First-principles data

compound	system	method	remark	polar angle of the tail axis measured from the substrate normal [deg]
bare monoclinic ZrO2(-111)	ordered monolayer of the phosphonic acid C12H11O3P (R-PO(OH)2 → RPO3H* + H*, R = biphenyl-4-yl, H* on a surface anion), 2.25 molecules per nm², 1 per cell	rev-vdW-DF2	this kind of calculation missed its lab check; such tilts were far too large; protons moved, so the layer isn't quite the equation's product	13